At the r²SCAN level, NbVB2 (Amm2) shows a calculated density of 6.69 g/cm^3, an energy relative to the most stable decomposition products of 51 meV atom⁻¹, an E_coh of 6.70 eV per atom and a density of states at the Fermi level of 0.27 per eV per atom.
According to r2SCAN+rVV10, TaFeRuIn (F-43m) has a net magnetic moment μ of 0.0 Bohr magnetons per atom.
At the r2SCAN0 level, La2W3O12 (Ia-3d) shows a cell volume per atom of 22 Å³/atom.
At the vdW-DF-cx level, ZnGaAl2 (P4/mmm) shows a cell volume per atom of 16 Å³/atom.